Simulation summary

compound & symmetry & method & average DOS within approximately ±0.2 eV of the Fermi level [states/eV per atom] \\
\hline
monoclinic W2MoSi6 & C2/m & LDA & 0.087 \\